Simulation summary

Task: estimate the DD-PBE0 on HSE06 geometries result for C on O's site next to F on O's site in monoclinic HfO2 (space group P21/c) (charge +2, spin 1/2, on the O site with 3 Hf at a mean 2.08 Å and the O site with 3 Hf at a mean 2.08 Å, about C1 symmetry, nucleus: Hf with 7 O at 2.03 to 2.23 Å, 3.14 Å from the atom with the most spin).
Answer: net unpaired spin inside the atomic Voronoi polyhedron 0.010 electrons

Q: What does DD-PBE0 on HSE06 geometries give for a substitutional Au impurity next to a F interstitial in Si (charge -1, spin 1/2, about Cs symmetry, nucleus: Si with 4 Si at 2.34 to 2.37 Å, 5.93 Å from the atom with the most spin, mean of 2 alike) (remark: sensitive to the k-mesh)?
A: The net unpaired spin inside the atomic Voronoi polyhedron is 0.031 electrons.

Task: estimate the r²SCAN on HSE06 geometries result for interstitial N in C (space group Fd-3m) (charge 0, spin 1/2, about C2v symmetry, nucleus: C with 4 C at 1.50 to 1.55 Å, 3.54 Å from the atom with the most spin, mean of 4 alike).
Answer: net unpaired spin inside the atomic Voronoi polyhedron 0.009 electrons

Task: estimate the DD-PBE0 on HSE06 geometries result for an O substitutional on C next to a C vacancy in 4H-SiC (4H polytype, charge -1, spin 1/2, on the hexagonal site of C and the quasi-cubic site of C, about Cs symmetry, nucleus: Si with 3 C at 1.89 to 1.94 Å and 1 Si at 2.30 Å, 2.3 Å from the atom with the most spin).
Answer: net unpaired spin inside the atomic Voronoi polyhedron 0.016 electrons

Q: What does r²SCAN on HSE06 geometries give for B on Si's site in HfSiO4 (space group I41/amd) (charge 0, spin 1/2, about Cs symmetry, nucleus: Si with 4 O at 1.62 to 1.63 Å, 3.2 Å from the atom with the most spin)?
A: The net unpaired spin inside the atomic Voronoi polyhedron is -0.001 electrons.

Q: What does r²SCAN on HSE06 geometries give for a P substitutional on Si in sinoite (Si2N2O) (charge -2, spin 1/2, about C1 symmetry, nucleus: Si with 3 N at 1.63 to 1.78 Å and 1 O at 1.66 Å, 3.94 Å from the atom with the most spin) (remark: this charge is never the stable one)?
A: The net unpaired spin inside the atomic Voronoi polyhedron is 0.011 electrons.

Task: estimate the HSE result for an In vacancy next to a P vacancy in In1 P1 (charge -1, spin 1/2, about C3v symmetry, nucleus: P with 3 In at 2.51 to 2.53 Å, 4.83 Å from the atom with the most spin, mean of 3 alike) (remark: this charge is never the stable one).
Answer: net unpaired spin inside the atomic Voronoi polyhedron 0.005 electrons

Q: What does DD-PBE0 on HSE06 geometries give for Fe on Si's site in β-Si3N4 (space group P63/m) (charge 0, spin 2, about Cs symmetry, nucleus: Si with 4 N at 1.73 Å, 3.05 Å from the atom with the most spin) (remark: the ground state is unsure)?
A: The net unpaired spin inside the atomic Voronoi polyhedron is 0.012 electrons.